With r2SCAN+rVV10, we obtain for non-crystalline Ta2O5-Bi2O3-Al2O3-Nb2O5 (30 mol% Bi2O3, 12 mol% Al2O3 and 8 mol% Nb2O5, balance Ta2O5) (remark: a learned potential made the glass) a constant-volume specific heat (harmonic approximation, 100 K) of 0.135 kJ/(kg K), a constant-volume specific heat (harmonic approximation, 150 K) of 0.192 kJ/(kg K), a constant-volume specific heat (harmonic approximation, 200 K) of 0.236 kJ/(kg K), a constant-volume specific heat (harmonic approximation, 250 K) of 0.269 kJ/(kg K), a constant-volume specific heat (harmonic approximation, 300 K) of 0.294 kJ/(kg K) and a constant-volume specific heat (harmonic approximation, 400 K) of 0.326 kJ/(kg K).
Calculations on Te on the Hf site in non-crystalline Hf0.3333O0.6667 (mean value for the sites sampled) with hybrid DFT (HSE06) (remark: this method missed its lab check; a learned potential made the glass; only 2 of 6 sites gave a value) yield a vertical level position in the gap measured from E_V, charge change 0 to -1 of 5.49 eV and an unrelaxed charge transition level, energy below E_CBM, 0 → -1 in the 0 geometry of 0.03 eV.
Calculations on non-crystalline As24Ge32Te44 with r2SCAN+rVV10 (remark: a learned potential made the glass) yield a constant-volume specific heat (harmonic approximation, 500 K) of 0.253 kJ/(kg K) and a constant-volume specific heat (harmonic approximation, 600 K) of 0.254 kJ/(kg K).
Calculations on non-crystalline Ge29Sb19Se39Si13 with r2SCAN+rVV10 (remark: a learned potential made the glass) yield a constant-volume specific heat (harmonic approximation, 500 K) of 0.309 kJ/(kg K) and a constant-volume specific heat (harmonic approximation, 600 K) of 0.311 kJ/(kg K).
Calculations on non-crystalline H0.39Si0.22N0.21C0.18 (mass density 2.007 g cm⁻³) with r2SCAN+rVV10 (remark: a learned potential made the glass; this method failed its lab check; its conductivities tend to be low) yield an Allen-Feldman thermal conductivity at 100 K of 0.324 W m⁻¹ K⁻¹, an Allen-Feldman thermal conductivity at 150 K of 0.476 W m⁻¹ K⁻¹, an Allen-Feldman thermal conductivity at 200 K of 0.586 W m⁻¹ K⁻¹, an Allen-Feldman thermal conductivity at 250 K of 0.667 W m⁻¹ K⁻¹, an Allen-Feldman thermal conductivity at 400 K of 0.811 W m⁻¹ K⁻¹ and an Allen-Feldman thermal conductivity at 500 K of 0.861 W m⁻¹ K⁻¹.
Calculations on Co on the Ge site in non-crystalline Ge0.3333O0.6667 with hybrid DFT (HSE06) (remark: this method missed its lab check; a learned potential made the glass; often inside a band) yield a site-to-site standard deviation of the vertical transition level (0 → +1) relative to the valence band maximum of 0.06 eV and a site-to-site standard deviation of the vertical transition level (-1 → -2) relative to the valence band maximum of 0.19 eV.
Calculations on amorphous Sb35Te42Se23 with r2SCAN+rVV10 (remark: a learned potential made the glass) yield a density (d) of 5.641 g cm⁻³, a modulus of elasticity in tension of 20.203 GPa, an average coordination number of 2.588, a mean bond distance of 2.796 Å and a formation energy relative to the pure elements of -0.060 eV/atom.
Calculations on non-crystalline As48Ge17S30Te5 with r2SCAN+rVV10 (remark: a learned potential made the glass) yield a density (d) of 4.039 g cm⁻³, a modulus of elasticity in tension of 25.829 GPa, an average coordination number of 2.817, a mean bond distance of 2.403 Å and a formation energy relative to the pure elements of -0.032 eV/atom.